DFT results

- ScAl3N4 [P3m1], -2% biaxial strain in the (0001) plane: DD-r²SCANH calculated band gap 4.68 eV
- Li₂ZnBrCl₃ [Cm]: DFT (r2SCAN) ΔEf -1.71 eV atom⁻¹
- Pb₂GeO₄ [P1]: DSH+SOC calculated band gap 3.03 eV
- Ag₃Al₂GaSe₆ [C2]: DFT (PBEsol) longitudinal sound velocity vl (polycrystalline) 4.021 km s⁻¹, polycrystalline transverse sound velocity 1.843 km s⁻¹, elastic Debye temperature θD 214.0 K